Computed values

B2S3 (P21/c) by r2SCAN+rVV10 -> mean net atomic charge of B from Bader analysis 1.77 e, mean net atomic charge of S from Bader analysis -1.18 e
Nb4Ni (Fmmm) by r2SCAN meta-GGA -> shortest Nb–Ni distance 2.59 Å, Nb–Nb nearest-neighbor distance 2.75 Å